Ge3Si2C (P3m1), +1.5% shear strain between [11-20] and [0001] by GGA-PBEsol => calculated bandgap 0.00 eV